Computed values

When O5Pb2U (P2/m) is calculated with DFT (r2SCAN), the ρ is 9.34 g/cc, the decomposition energy (negative if stable) is 82 meV per atom and the cohesive energy per atom is 5.41 eV per atom.
We ran DFT (r2SCAN) on CsAlSiO4 (P31c) and found that its theoretical bandgap is 5.41 eV.
When BEuGa2Ru2 (001) (P4/mmm) is calculated with RPBE, the activation barrier Ea for N2(ads) dissociation calculated with the RPBE functional is 2.03 eV, the RPBE activation energy for N2 dissociation from the gas phase is 1.81 eV, the RPBE energy of N2 fragments coadsorbed on neighboring sites is 0.18 eV, the RPBE energy of the N2 dissociation transition state relative to the gas-phase molecule and clean surface is 1.81 eV and the RPBE molecular adsorption energy of N2 is -0.22 eV.
When tetragonal KN3 (I4/mcm) is calculated with hybrid DFT (HSE06), the theoretical bandgap is 5.57 eV.